Simulation summary

With r2SCAN with spin–orbit coupling + Boltzmann transport with a constant mean free path, we obtain for Pd₂As (P6̄2m, #189) (r2SCAN-relaxed structure) (remark: the same calculation in r2SCAN missed its lab check) an ordinary weak-field Hall coefficient at 295 K (negative if electron-like) (field along a) of 0.287 ×10⁻¹⁰ m³/C, an ordinary weak-field Hall coefficient at 295 K (negative if electron-like) (field along c) of 0.429 ×10⁻¹⁰ m³/C and an ordinary weak-field Hall coefficient at 295 K (negative if electron-like) (averaged over directions) of 0.334 ×10⁻¹⁰ m³/C.
With r2SCAN + Boltzmann transport with a constant relaxation time, we obtain for TiAs (P6₃/mmc, #194) (r2SCAN-relaxed structure) (remark: this method missed its lab check on Hall coefficients for a constant mean free path) an ordinary weak-field Hall coefficient at 295 K (negative if electron-like) (field along a) of -1.04 ×10⁻¹⁰ m³/C, an ordinary weak-field Hall coefficient at 295 K (negative if electron-like) (field along c) of -1.75 ×10⁻¹⁰ m³/C and an ordinary weak-field Hall coefficient at 295 K (negative if electron-like) (averaged over directions) of -1.28 ×10⁻¹⁰ m³/C.
Calculations on BaPtCd2 (Cmcm) (r2SCAN structure, axes a < c < b) with r2SCAN + Boltzmann transport with a constant relaxation time (remark: this method missed its lab check on Hall coefficients for a constant mean free path; a component's sign depends on the scattering that is assumed; so anisotropic that a polycrystal's value can lie far from the mean) yield an ordinary weak-field Hall coefficient at 295 K (negative if electron-like) (field along a) of 4.15 ×10⁻¹⁰ m³/C, an ordinary weak-field Hall coefficient at 295 K (negative if electron-like) (field along b) of 3.13 ×10⁻¹⁰ m³/C, an ordinary weak-field Hall coefficient at 295 K (negative if electron-like) (field along c) of -0.431 ×10⁻¹⁰ m³/C and an ordinary weak-field Hall coefficient at 295 K (negative if electron-like) (averaged over directions) of 2.29 ×10⁻¹⁰ m³/C.
With r2SCAN with spin–orbit coupling + Boltzmann transport with a constant mean free path, we obtain for WP2 (C2/m) (r2SCAN structure, axes b < c < a) (remark: the same calculation in r2SCAN missed its lab check; a component's sign depends on the scattering that is assumed; so anisotropic that a polycrystal's value can lie far from the mean) an ordinary weak-field Hall coefficient at 295 K (negative if electron-like) (averaged over directions) of -4.52 ×10⁻¹⁰ m³/C.
With r2SCAN + Boltzmann transport with a constant relaxation time, we obtain for Ga₂SrH₂ (P3̄m1, #164) (r2SCAN-relaxed structure) (remark: this method missed its lab check on Hall coefficients for a constant mean free path; its Fermi surface is small, so slight doping could change this greatly; the mean Hall coefficient's sign depends on the scattering that is assumed) an ordinary weak-field Hall coefficient at 295 K (negative if electron-like) (field along a) of -54.0 ×10⁻¹⁰ m³/C, an ordinary weak-field Hall coefficient at 295 K (negative if electron-like) (field along c) of 390 ×10⁻¹⁰ m³/C and an ordinary weak-field Hall coefficient at 295 K (negative if electron-like) (averaged over directions) of 93.8 ×10⁻¹⁰ m³/C.
With r2SCAN + Boltzmann transport with electron-phonon scattering, we obtain for 211 MAX phase AlTa₂C (remark: this method missed its lab check on Hall coefficients for a constant mean free path; so anisotropic that a polycrystal's value can lie far from the mean) an ordinary weak-field Hall coefficient at 295 K (negative if electron-like) (field along a) of -4.14 ×10⁻¹⁰ m³/C, an ordinary weak-field Hall coefficient at 295 K (negative if electron-like) (field along c) of -0.479 ×10⁻¹⁰ m³/C, an ordinary weak-field Hall coefficient at 295 K (negative if electron-like) (averaged over directions) of -2.92 ×10⁻¹⁰ m³/C and a phonon-limited Hall mobility at 295 K (from the means over directions) of 22 cm²/(V s).
With r2SCAN with spin–orbit coupling + Boltzmann transport with a constant mean free path, we obtain for Ru₅Mg₂B₄ (Pbam, #55) (r2SCAN-optimized geometry with lattice parameters c < a < b) (remark: the same calculation in r2SCAN missed its lab check; a component's sign depends on the scattering that is assumed; so anisotropic that a polycrystal's value can lie far from the mean) an ordinary weak-field Hall coefficient at 295 K (negative if electron-like) (field along a) of 3.05 ×10⁻¹⁰ m³/C, an ordinary weak-field Hall coefficient at 295 K (negative if electron-like) (field along b) of 4.59 ×10⁻¹⁰ m³/C, an ordinary weak-field Hall coefficient at 295 K (negative if electron-like) (field along c) of -2.08 ×10⁻¹⁰ m³/C and an ordinary weak-field Hall coefficient at 295 K (negative if electron-like) (averaged over directions) of 1.85 ×10⁻¹⁰ m³/C.
With r2SCAN + Boltzmann transport with a constant relaxation time, we obtain for face-centered tetragonal In (r2SCAN-relaxed structure) (remark: this method missed its lab check on Hall coefficients for a constant mean free path; the mean Hall coefficient's sign depends on the scattering that is assumed) an ordinary weak-field Hall coefficient at 295 K (negative if electron-like) (field along a) of -0.414 ×10⁻¹⁰ m³/C, an ordinary weak-field Hall coefficient at 295 K (negative if electron-like) (field along c) of 0.288 ×10⁻¹⁰ m³/C and an ordinary weak-field Hall coefficient at 295 K (negative if electron-like) (averaged over directions) of -0.180 ×10⁻¹⁰ m³/C.
Calculations on Ba3Ir4Ge16 (I4/mmm) (r2SCAN structure) with r2SCAN + Boltzmann transport with a constant relaxation time (remark: this method missed its lab check on Hall coefficients for a constant mean free path; a component's sign depends on the scattering that is assumed) yield an ordinary weak-field Hall coefficient at 295 K (negative if electron-like) (field along a) of 4.92 ×10⁻¹⁰ m³/C, an ordinary weak-field Hall coefficient at 295 K (negative if electron-like) (field along c) of 2.04 ×10⁻¹⁰ m³/C and an ordinary weak-field Hall coefficient at 295 K (negative if electron-like) (averaged over directions) of 3.96 ×10⁻¹⁰ m³/C.
Calculations on Sn₂Ga₃Ni₅ (Cmcm, #63) (at the r2SCAN equilibrium geometry, lattice constants ordered a < c < b) with HSE06 + Boltzmann transport with a constant mean free path (remark: the same calculation in r2SCAN missed its lab check; so anisotropic that a polycrystal's value can lie far from the mean) yield an ordinary weak-field Hall coefficient at 295 K (negative if electron-like) (field along a) of 2.35 ×10⁻¹⁰ m³/C, an ordinary weak-field Hall coefficient at 295 K (negative if electron-like) (field along b) of 0.295 ×10⁻¹⁰ m³/C, an ordinary weak-field Hall coefficient at 295 K (negative if electron-like) (field along c) of 0.380 ×10⁻¹⁰ m³/C and an ordinary weak-field Hall coefficient at 295 K (negative if electron-like) (averaged over directions) of 1.01 ×10⁻¹⁰ m³/C.
With r2SCAN + Boltzmann transport with a constant relaxation time, we obtain for La3V2N6 (I4/mmm) (r2SCAN structure) (remark: this method missed its lab check on Hall coefficients for a constant mean free path; so anisotropic that a polycrystal's value can lie far from the mean) an ordinary weak-field Hall coefficient at 295 K (negative if electron-like) (field along a) of -5.55 ×10⁻¹⁰ m³/C, an ordinary weak-field Hall coefficient at 295 K (negative if electron-like) (field along c) of -9.04 ×10⁻¹⁰ m³/C and an ordinary weak-field Hall coefficient at 295 K (negative if electron-like) (averaged over directions) of -6.71 ×10⁻¹⁰ m³/C.
With r2SCAN with spin–orbit coupling + Boltzmann transport with a constant relaxation time, we obtain for Hf2Pt3 (I4/mmm) (r2SCAN structure) (remark: the same calculation in r2SCAN missed its lab check on Hall coefficients for a constant mean free path; the lattice has imaginary phonons at 295 K in one or more functionals; a component's sign depends on the scattering that is assumed) an ordinary weak-field Hall coefficient at 295 K (negative if electron-like) (field along a) of 0.473 ×10⁻¹⁰ m³/C, an ordinary weak-field Hall coefficient at 295 K (negative if electron-like) (field along c) of -0.030 ×10⁻¹⁰ m³/C and an ordinary weak-field Hall coefficient at 295 K (negative if electron-like) (averaged over directions) of 0.305 ×10⁻¹⁰ m³/C.
With r2SCAN with spin–orbit coupling + Boltzmann transport with a constant mean free path, we obtain for PdSe (P42/m) (r2SCAN structure) (remark: the same calculation in r2SCAN missed its lab check; its Fermi surface is small, so slight doping could change this greatly; it has a gap, or nearly one, in some functional, so may be no metal) an ordinary weak-field Hall coefficient at 295 K (negative if electron-like) (field along a) of -15.5 ×10⁻¹⁰ m³/C, an ordinary weak-field Hall coefficient at 295 K (negative if electron-like) (field along c) of -53.7 ×10⁻¹⁰ m³/C and an ordinary weak-field Hall coefficient at 295 K (negative if electron-like) (averaged over directions) of -28.2 ×10⁻¹⁰ m³/C.
Calculations on Bi₃Ba₂ (Immm, #71) (structure optimized with r2SCAN, axes chosen so that c > b > a) with HSE06 + Boltzmann transport with a constant relaxation time (remark: the same calculation in r2SCAN missed its lab check on Hall coefficients for a constant mean free path; without dispersion, so weakly bound layers or chains may lie too far apart; a component's sign depends on the scattering that is assumed; so anisotropic that a polycrystal's value can lie far from the mean) yield an ordinary weak-field Hall coefficient at 295 K (negative if electron-like) (field along a) of -2.98 ×10⁻¹⁰ m³/C, an ordinary weak-field Hall coefficient at 295 K (negative if electron-like) (field along b) of 7.32 ×10⁻¹⁰ m³/C, an ordinary weak-field Hall coefficient at 295 K (negative if electron-like) (field along c) of 4.39 ×10⁻¹⁰ m³/C and an ordinary weak-field Hall coefficient at 295 K (negative if electron-like) (averaged over directions) of 2.91 ×10⁻¹⁰ m³/C.
Calculations on D024 Pt₃Zr (P6₃/mmc, #194) (r2SCAN-relaxed structure) with r2SCAN with spin–orbit coupling + Boltzmann transport with a constant relaxation time (remark: the same calculation in r2SCAN missed its lab check on Hall coefficients for a constant mean free path; a component's sign depends on the scattering that is assumed; so anisotropic that a polycrystal's value can lie far from the mean) yield an ordinary weak-field Hall coefficient at 295 K (negative if electron-like) (field along a) of 29.2 ×10⁻¹⁰ m³/C, an ordinary weak-field Hall coefficient at 295 K (negative if electron-like) (field along c) of 85.9 ×10⁻¹⁰ m³/C and an ordinary weak-field Hall coefficient at 295 K (negative if electron-like) (averaged over directions) of 48.1 ×10⁻¹⁰ m³/C.
With HSE06 + Boltzmann transport with a constant relaxation time, we obtain for AuCu3-type Pd₃Y (r2SCAN-relaxed structure) (remark: the same calculation in r2SCAN missed its lab check on Hall coefficients for a constant mean free path) an ordinary weak-field Hall coefficient at 295 K (negative if electron-like) of 0.795 ×10⁻¹⁰ m³/C.
Calculations on InNi₂Zr₂ (P4/mbm, #127) (r2SCAN-relaxed structure) with HSE06 + Boltzmann transport with a constant relaxation time (remark: the same calculation in r2SCAN missed its lab check on Hall coefficients for a constant mean free path; so anisotropic that a polycrystal's value can lie far from the mean) yield an ordinary weak-field Hall coefficient at 295 K (negative if electron-like) (field along a) of 3.43 ×10⁻¹⁰ m³/C, an ordinary weak-field Hall coefficient at 295 K (negative if electron-like) (field along c) of 10.9 ×10⁻¹⁰ m³/C and an ordinary weak-field Hall coefficient at 295 K (negative if electron-like) (averaged over directions) of 5.92 ×10⁻¹⁰ m³/C.
Calculations on SrRu2Ge2 (I4/mmm) (r2SCAN structure) with PBEsol + Boltzmann transport with a constant relaxation time (remark: the same calculation in r2SCAN missed its lab check on Hall coefficients for a constant mean free path; the mean Hall coefficient's sign depends on the scattering that is assumed) yield an ordinary weak-field Hall coefficient at 295 K (negative if electron-like) (field along a) of -4.84 ×10⁻¹⁰ m³/C, an ordinary weak-field Hall coefficient at 295 K (negative if electron-like) (field along c) of 12.1 ×10⁻¹⁰ m³/C and an ordinary weak-field Hall coefficient at 295 K (negative if electron-like) (averaged over directions) of 0.802 ×10⁻¹⁰ m³/C.
With HSE06 + Boltzmann transport with a constant mean free path, we obtain for C15 Pt₂Na (r2SCAN-relaxed structure) (remark: the same calculation in r2SCAN missed its lab check) an ordinary weak-field Hall coefficient at 295 K (negative if electron-like) of 1.87 ×10⁻¹⁰ m³/C.
With r2SCAN + Boltzmann transport with a constant mean free path, we obtain for YNiSi (Pnma) (r2SCAN structure, axes b < a < c) (remark: this method missed its lab check; so anisotropic that a polycrystal's value can lie far from the mean) an ordinary weak-field Hall coefficient at 295 K (negative if electron-like) (field along a) of 4.73 ×10⁻¹⁰ m³/C, an ordinary weak-field Hall coefficient at 295 K (negative if electron-like) (field along b) of -1.48 ×10⁻¹⁰ m³/C, an ordinary weak-field Hall coefficient at 295 K (negative if electron-like) (field along c) of 3.07 ×10⁻¹⁰ m³/C and an ordinary weak-field Hall coefficient at 295 K (negative if electron-like) (averaged over directions) of 2.11 ×10⁻¹⁰ m³/C.
Calculations on La2Zn3Ge6 (Cmcm) (r2SCAN structure, axes c < a < b) with LAK + Boltzmann transport with a constant relaxation time (remark: the same calculation in r2SCAN missed its lab check on Hall coefficients for a constant mean free path; so anisotropic that a polycrystal's value can lie far from the mean) yield an ordinary weak-field Hall coefficient at 295 K (negative if electron-like) (field along a) of -15.9 ×10⁻¹⁰ m³/C, an ordinary weak-field Hall coefficient at 295 K (negative if electron-like) (field along b) of 13.7 ×10⁻¹⁰ m³/C, an ordinary weak-field Hall coefficient at 295 K (negative if electron-like) (field along c) of -23.7 ×10⁻¹⁰ m³/C and an ordinary weak-field Hall coefficient at 295 K (negative if electron-like) (averaged over directions) of -8.66 ×10⁻¹⁰ m³/C.
Calculations on In₂Li₃ (R3̄m, #166) (r2SCAN-relaxed structure) with HSE06 + Boltzmann transport with a constant mean free path (remark: the same calculation in r2SCAN missed its lab check) yield an ordinary weak-field Hall coefficient at 295 K (negative if electron-like) (field along a) of 2.59 ×10⁻¹⁰ m³/C, an ordinary weak-field Hall coefficient at 295 K (negative if electron-like) (field along c) of 5.65 ×10⁻¹⁰ m³/C and an ordinary weak-field Hall coefficient at 295 K (negative if electron-like) (averaged over directions) of 3.61 ×10⁻¹⁰ m³/C.
Calculations on Be₅Zr (P6/mmm, #191) (r2SCAN-relaxed structure) with PBEsol + Boltzmann transport with a constant relaxation time (remark: the same calculation in r2SCAN missed its lab check on Hall coefficients for a constant mean free path) yield an ordinary weak-field Hall coefficient at 295 K (negative if electron-like) (field along a) of 7.61 ×10⁻¹⁰ m³/C, an ordinary weak-field Hall coefficient at 295 K (negative if electron-like) (field along c) of 12.6 ×10⁻¹⁰ m³/C and an ordinary weak-field Hall coefficient at 295 K (negative if electron-like) (averaged over directions) of 9.28 ×10⁻¹⁰ m³/C.
With PBEsol + Boltzmann transport with a constant relaxation time, we obtain for Ga₂BaH₂ (P3̄m1, #164) (r2SCAN-relaxed structure) (remark: the same calculation in r2SCAN missed its lab check on Hall coefficients for a constant mean free path; the mean Hall coefficient's sign depends on the scattering that is assumed) an ordinary weak-field Hall coefficient at 295 K (negative if electron-like) (field along a) of -56.7 ×10⁻¹⁰ m³/C, an ordinary weak-field Hall coefficient at 295 K (negative if electron-like) (field along c) of 171 ×10⁻¹⁰ m³/C and an ordinary weak-field Hall coefficient at 295 K (negative if electron-like) (averaged over directions) of 19.4 ×10⁻¹⁰ m³/C.